Computed values

Sn2GeSi (Pm), neutral Sn vacancy defect (site 3 of 6), 24-atom simulation cell by HSE06 hybrid DFT (remark: doubtful) => D(E) averaged from about 0.4 eV below to about 0.4 eV above E_F 0.144 states/eV per atom
LuCr4Al8 (I4/mmm) by GGA-PBEsol => D(E) averaged from about 0.4 eV below to about 0.4 eV above E_F 0.745 states/eV per atom
laitakarite (Bi4Se3), Bi-site W (3-fold site), 1 in every 16 substituted by DFT-LDA (remark: doubtful: the moment doesn't fit the electron count, so bands are partly filled on this k-mesh) => net spin magnetic moment per cell 2.424 Bohr magnetons, highest spin magnetic moment among all atomic sites 1.737 Bohr magnetons
MnFe2F8 (I-42m), (110) surface, 10.0 Å film by HSE06 hybrid DFT (remark: not the ground state) => E_surf 0.51 J m-2
Co2AlSi2 (P-3m1), Li substituting for Al, 25% Li by r2SCAN meta-GGA => a-axis lattice constant 3.881 Å, c 4.579 Å, avg. dopant–NN distance (6 neighbors) 2.368 Å, change in average atomic volume -0.712 %
K4Ca4AsP3 (I4mm) by MS0 (remark: doubtful: it includes the strain energy of another functional's geometry) => mixing energy relative to KCaAs and KCaP in the P4/nmm structure 0.954 meV atom⁻¹
La2Pd6P, (0001) slab, about 11 Å thick, orientation given in the ordered crystal's axes, with platinum in place of the outermost palladium by WC (remark: doubtful) => D(E) averaged from about 0.2 eV below to about 0.2 eV above E_F 0.517 states/eV per atom
Ca12Sn2SiGeO4 (Pmm2) by SevenNet-l3i5+D3(BJ) (machine-learned potential) => bulk modulus 72 GPa
CsRbAuP (Ama2) by GGA-PBEsol => theoretical energy band gap 0.87 eV
Ga7P6As (Cm), P-site Te (site 4 of 6), 1 in every 12 substituted by r2SCAN meta-GGA (remark: doubtful) => energy of substitution 1.70 eV
K4H3F (100) (I4/mmm), d_slab = 8.2 Å by GGA-PBEsol => EA 0.72 eV
PdAgF4 (C2/c) by vdW-DF3-opt1 => D(E) averaged from about 0.4 eV below to about 0.4 eV above E_F 0.519 states/eV per atom
GaAlS2Se (Cm), Al-site Cd, 1 in every 6 substituted by MACE-MPA-0 (machine-learned potential) => energy of substitution 1.60 eV
Ta4W5Mo (P4/mmm), Ta-site Zr (site 1 of 2), 1 in every 16 substituted by r2SCAN+SOC (remark: doubtful: it includes the strain energy of another functional's geometry) => energy of substitution 1.03 eV
La3Pd6Zn2Al (10-10) (P-3m1), d_slab = 4.9 Å by WC (remark: doubtful: it includes the strain energy of another functional's geometry) => E_surf 1.24 J m-2
ScAu (Pm-3m), (110) surface, 4.7 Å film by HSEsol => theoretical energy band gap 0.00 eV; vs lab value: bulk ScAu (CsCl type, Pm-3m): band gap = 0 eV (a metal, no gap)
Ti2TaNbC4 (110) (P4mm), d_slab = 8.8 Å by GAM => work function 3.72 eV
Nb2Te3 (P21/m) by PET-OMat-S (machine-learned potential) (remark: doubtful: it relaxed to a cell whose proportions differ from the given one's by over 8%) => mean atomic volume 27.1 Å³/atom
RhAsS (P213), (001) surface, 5.8 Å film by r2SCAN+D3(BJ) => EA 4.68 eV
Hf4CN3 (11-20) (P-3m1), d_slab = 7.9 Å by GGA-PBEsol => D(E) averaged from about 0.2 eV below to about 0.2 eV above E_F 0.557 states/eV per atom
LiLaAg2P2 (10-10) (P-3m1), d_slab = 3.7 Å by GGA-PBEsol => E_surf 1.31 J m-2
Nb5V (C2/m), (100) surface, 19.4 Å film by HSE06 hybrid DFT => theoretical energy band gap 0.00 eV
Cr2O3, (010) slab, thickness: approx. 8 Å by r2SCAN meta-GGA (remark: not the ground state) => EA 3.42 eV
Cs2TcBr6 (Fm-3m) by TM (remark: doubtful: the average over energy may be far from the value at the Fermi level itself, and can even change the other way) => D(E) averaged from about 0.2 eV below to about 0.2 eV above E_F 1.520 states/eV per atom
Au2Zn3 (Fdd2) by AM05 => D(E) averaged from about 0.2 eV below to about 0.2 eV above E_F 0.244 states/eV per atom
NbCoP (010) (Pnma), d_slab = 7.1 Å by r2SCAN meta-GGA => E_surf 2.66 J m-2
Sc2IrO6 (P42/mnm), (001) surface, 14.0 Å film by HSEsol+SOC => D(E) averaged from about 0.2 eV below to about 0.2 eV above E_F 0.301 states/eV per atom
YTaGe (I4/mmm) by GGA-PBEsol => D(E) averaged from about 0.4 eV below to about 0.4 eV above E_F 0.870 states/eV per atom
YHBrI (P-3m1) by rVV10 => elastic constant C33 36.41 GPa, elastic constant C44 7.63 GPa, VRH Poisson's ratio 0.262
HfS2, Zr substituting for Hf in a sheet, 1 in 16 by GGA-PBEsol => IP 6.30 eV
SrCaCu2P2 (11-20) (P-3m1), d_slab = 4.0 Å by HSE06 hybrid DFT => theoretical energy band gap 1.56 eV
GeSb4S7 (P-3m1), neutral S vacancy (site 3 of 4), 36-atom cell, from the pure elements by HSE06 hybrid DFT (remark: doubtful: it includes the strain energy of another functional's geometry) => defect formation enthalpy ΔH_f 1.07 eV